Calculations on Na₂KCsSe₂ (space group #99) (lattice parameters set to CsKNa₂S₂ values) with r2SCAN0 yield a computed direct band gap of 4.354 eV.